| compound | case | functional | remark | infrared band strength per cell for out-of-plane polarisation [km/mol] |
|---|---|---|---|---|
| otherwise H-covered Si(110) | band of the Si-Cl stretch of Cl bonded to Si (mixed with the motion of the slab's own bonds; 2 modes per cell) at the reacting site after the step SiH2Cl2(g) → SiH2Cl* + Cl* (at two bonded surface atoms (bare Si and bare Si)), 1.3 nm² cell | rev-vdW-DF2 | not checked against measurements; the product may have lower forms | 34 |
| hydroxylated (101) face of α-cristobalite SiO2 with 4.9 OH nm⁻² present as single silanols | band of the bend of OH bonded to Hf and Si (mixed with the bend of OH bonded to Si; motion of the slab's own bonds; 2 modes per cell) at the reacting site before the step Hf-O-H* + SiH3(NiPr2) → Hf-O-SiH3* + HNiPr2 (earlier: HfCl4 binds at O-H and loses Cl as HCl, then H2O replaces the grafted group's Cl with OH, releasing HCl (three times)), 1.6 nm² cell | DFT-PBEsol | not checked against measurements | 210 |
| clean (0001) surface of the β polymorph of Si3N4 | band of the symmetric Si-N stretch of N bonded to Hf and two Si (mixed with the skeletal bend at Si bonded to Cl, Hf and three N; one mode per cell) at the reacting site after the step HfCl4 → HfCl3* + Cl*, 1.5 nm² cell | rev-vdW-DF2 | not checked against measurements; the product may have lower forms; less sure, as it couples to atoms that were held | 110 |
| otherwise hydrogen-covered germanium (110) face | band of the Si-H stretch of SiH bonded to two Cl and Ge (one mode per cell) at the reacting site after the step SiH2Cl2(g) → SiHCl2* + H* (at two bonded surface atoms (bare Ge and bare Ge)), 1.4 nm² cell | DFT-PBEsol | not checked against measurements; the product may have lower forms | 0.0 |